hydroxylated rutile SnO₂(110), 4.7 OH_t and 4.7 OH_b per nm², surface O atom (bonded to 2 Sn, and to Al of the adsorbate; 0.7 Å below the adsorbate-free surface's top heavy atom) beside the adsorbed product of the step O-H* + AlMe3 → O-AlMe2* + CH4, θ = 0.78 nm⁻²; r2SCAN+rVV10 (remark: the product may have lower forms); d_min(O–Sn): 2.06 angstrom; largest bonded O–Sn distance: 2.07 angstrom; surface–adsorbate O–Al bond length: 1.84 angstrom